With r2SCAN, we obtain for C substituting for N (site 1 of 2) in Ti4AlN3 (P63/mmc) (16.7% C) a cell parameter a of 2.992 Å, a lattice constant c of 23.41 Å, an average nearest-neighbor distance at the 6-coordinate dopant site of 2.127 Å and a lattice volume change on a per-atom basis of 0.836 %.
Calculations on ordered MgS0.2Te0.8 (I-4m2) with optB86b-vdW yield a harmonic average of the effective mass of holes over crystal directions of 0.475 m0.
Calculations on half-Heusler TiIrAs with r2SCAN yield an average volume per atom of 17.2 Å^3/atom.
With r²SCAN+rVV10, we obtain for the (001) surface of SrCuMnTe3 (P21/m) (9.0 Å film) a net magnetization of 0.69 μB/atom.
Calculations on Y2OBr2 (C2/m) with r2SCAN (remark: doubtful: the gap is so narrow that the bands may be crossed or inverted) yield a computed E_g (direct) of 0.164 eV.
Calculations on Mn substituting for Rh in Ca2RhPdSn4 (Amm2) (1 in 4) with r2SCAN yield an electronic DOS in a window of about ±0.4 eV centered on the Fermi energy of 0.376 states/eV per atom, a spin polarization near E_F of -7.08 %, a M_tot per cell of 3.708 μB and a largest local magnetic moment (spin contribution) of 3.963 μB.
With rVV10, we obtain for Pb incorporated on the Bi sublattice in SrBi2O4 (R-3m) (substituted fraction x = 1/8) a substitution energy of 1.14 eV.
With r2SCAN, we obtain for the (11-20) surface of CoPd3 (R-3m) (6.7 Å film) an electronic DOS in a window of about ±0.2 eV centered on the Fermi energy of 0.856 states/eV per atom, a spin polarization near E_F of -52.32 % and a largest local magnetic moment (spin contribution) of 2.230 μB.
With HSE12s, we obtain for Ti incorporated on the Ta sublattice (8-fold site) in TaMo (I4/mmm) (substituted fraction x = 1/16) an electronic DOS in a window of about ±0.4 eV centered on the Fermi energy of 0.591 states/eV per atom.
With HSE06, we obtain for Hf incorporated on the Mo sublattice (site 4 of 5) in TiMo11 (C2/m) (substituted fraction x = 1/33) an electronic DOS in a window of about ±0.4 eV centered on the Fermi energy of 0.434 states/eV per atom.
Calculations on MnN (I4/mmm) with PBEsol yield an electronic DOS in a window of about ±0.4 eV centered on the Fermi energy of 0.543 states/eV per atom and a largest local magnetic moment (spin contribution) of 2.761 μB. When MnN (θ, tetragonally distorted rocksalt, I4/mmm) is measured, the ordered moment is 3.3 μB (for Mn, 298 K, neutron powder diffraction).
With PBEsol, we obtain for a neutral In self-interstitial in ordered InP0.75As0.25 (P3m1) (supercell size: 32 atoms, reference: pure elements) (remark: doubtful) a formation energy E_f of 2.25 eV.